Calculated properties

PET-OMat-S+D3(BJ) (machine-learned potential) predicts that In3Al3SbP5 [#8] has a ΔHf of -0.3 eV atom⁻¹.